{"formula": "KNCO", "sg": "R3m", "xc": "HSE06@PBE", "theoretical Eg^dir [eV]": 6.055}